First-principles data

## Nb₃MoN₄ (space group P6̄m2, No. 187)
PET-OMat-S (machine-learned potential) results
G_VRH: 194.2 GPa
isotropic Young's modulus in the Voigt–Reuss–Hill (VRH) scheme: 485.0 GPa
c11: 561.0 GPa
c12: 186.3 GPa
c13: 178.7 GPa
c33: 698.5 GPa